DFT results

When ordered GaAs0.5P0.5 in Cm, no. 8 (+2% uniaxial deformation along [001], cell otherwise fixed) is calculated with GGA-PBEsol, the computed electronic band gap is 0.86 eV. In the lab, unstrained GaAs0.5P0.5 (alloy, F-43m) shows a band gap of 2.05 eV.